r2SCAN run on ScSi2 [P6/mmm] finished: calculated bandgap = 0.00 eV